First-principles data

Compound  Case  Functional  Remark  BE(W 4f7/2) relative to the Fermi edge with single-line experimental calibration [eV]  W 4f7/2 BE shift from the substrate signal [eV]  W 4f7/2 initial-state shift vs. the substrate line [eV]  ΔBE_final(W 4f7/2) vs. substrate peak [eV]
bare W(110) surface  surface W atom (bonded to 10 W, and to C of the adsorbate; level with the adsorbate-free surface's top heavy atom) beside the adsorbed product of the step NMe2* → NMe* + CH3* (earlier: NMe2 is adsorbed alone), adsorption density 0.88 nm⁻²  r2SCAN ΔSCF on r2SCAN+rVV10 geometries  its lab check passed, but had no case like this; the product may have lower forms  31.21  -0.18  -0.02  -0.16